Calculated properties

Q: What does ωB97M-V/SMD//B3LYP-D4 with no outer waters give for [Fe(C3H6NO3)(H2O)4]²⁺(aq) (octahedral, sextet, ligand bound by 1 alcohol O and 1 carboxyl O, protonated at amine N; ligand, in any protonation state: L-serinate)?
A: The HOMO energy is -10.283 eV, the LUMO energy (may be a diffuse state) is -1.303 eV, the continuum solvation energy is -908.2 kJ/mol and the dipole moment (about the center of mass) is 8.17 D.